Calculated properties

1. gallium(III) nitride (GaN) (space group P6_3/mmc): GFN1-xTB (tight binding) energy relative to the wurtzite structure 429.8 meV/atom
2. AlN (space group P63/mmc): SevenNet-0+D3(BJ) (machine-learned potential) energy relative to the wurtzite structure 285.5 meV/atom